Calculated properties

dissociative ionization of gaseous PtS by electron impact to give Pt + S⁺ + 2 e⁻; r2SCAN-D4//ωB97X-D3(BJ) (remark: not checked against measurements; includes a large, rough spin-orbit shift; a ground state's spin is unsure); thermochemical threshold at 0 K 14.87 eV
gas-phase RuH(CO)⁺ production via e⁻ + RuH(CO)₂ → RuH(CO)⁺ + CO + 2e⁻; B2GP-PLYP-D3(BJ)//ωB97X-D3(BJ) (remark: not checked against measurements); thermochemical threshold at 0 K 9.87 eV
gas-phase dissociative electron attachment e⁻ + InH2(NEt2) → InH(NEt2) + H⁻; r2SCAN-D4//ωB97X-D3(BJ) (remark: not checked against measurements); thermochemical threshold at 0 K 2.21 eV
gas-phase dissociative electron attachment e⁻ + (CH2SiH2)3 → C3H11Si3⁻ (SMILES [CH]1[SiH2]C[SiH2]C[SiH2]1) + H, parent molecule: 1,3,5-trisilacyclohexane; B2GP-PLYP-D3(BJ)//ωB97X-D3(BJ) (remark: not checked against measurements); thermochemical threshold at 0 K 2.33 eV
gas-phase DI channel e⁻ + CoClBr → 2e⁻ + CoBr⁺ + Cl; ωB97M-V//ωB97X-D3(BJ) (remark: not checked against measurements); thermochemical threshold at 0 K 12.74 eV
the gas-phase dissociative ionization e⁻ + ZnEt(tBu) → Zn(tBu)⁺ + C2H5 + 2 e⁻; r2SCAN-D4//ωB97X-D3(BJ) (remark: not checked against measurements); thermochemical threshold at 0 K 9.06 eV
gas-phase dissociative electron attachment e⁻ + Mg(iPr)Cl → Mg(iPr) + Cl⁻; ωB97M-V//ωB97X-D3(BJ) (remark: not checked against measurements); thermochemical threshold at 0 K 1.30 eV
gas-phase DEA pathway from GeCl₃(OAc) to the fragment anion OAc⁻ and its neutral counterpart GeCl₃; B2GP-PLYP-D3(BJ)//ωB97X-D3(BJ) (remark: not checked against measurements); thermochemical threshold at 0 K 0.63 eV
gas-phase dipolar dissociation e⁻ + Ag(N₂) → N₂⁺ + Ag⁻ + e⁻; PBE0-D3(BJ)//ωB97X-D3(BJ) (remark: not checked against measurements); thermochemical threshold at 0 K 14.63 eV
gas-phase ion-pair formation e⁻ + GaMe3 → GaMe2⁺ + CH3⁻ + e⁻; r2SCAN-D4//ωB97X-D3(BJ) (remark: not checked against measurements); thermochemical threshold at 0 K 9.11 eV
the gas-phase dissociative electron attachment e⁻ + WCl3Br2 → WCl3Br + Br⁻; r2SCAN-D4//ωB97X-D3(BJ) (remark: not checked against measurements); thermochemical threshold at 0 K -1.06 eV
gas-phase dissociative electron attachment e⁻ + GaCl(NMe2)2 → GaCl(NMe2) + NMe2⁻; r2SCAN-D4//ωB97X-D3(BJ) (remark: not checked against measurements); thermochemical threshold at 0 K 2.42 eV
the gas-phase dissociative electron attachment e⁻ + B(NHMe)3 → B(NHMe)2 + NHMe⁻; r2SCAN-D4//ωB97X-D3(BJ) (remark: not checked against measurements); thermochemical threshold at 0 K 4.43 eV
gas-phase dissociative electron attachment e⁻ + BCl(OiPr) → BCl⁻ + OiPr; ωB97M-V//ωB97X-D3(BJ) (remark: not checked against measurements); thermochemical threshold at 0 K 4.23 eV
gas-phase dissociative ionization e⁻ + SnH(OMe)2 → Sn(OMe)2 + H⁺ + 2 e⁻; r2SCAN-D4//ωB97X-D3(BJ) (remark: not checked against measurements); thermochemical threshold at 0 K 14.63 eV
gas-phase dissociative ionization e⁻ + SiMe3(NiPr2) → SiMe3⁺ + NiPr2 + 2 e⁻; r2SCAN-D4//ωB97X-D3(BJ) (remark: not checked against measurements); thermochemical threshold at 0 K 9.83 eV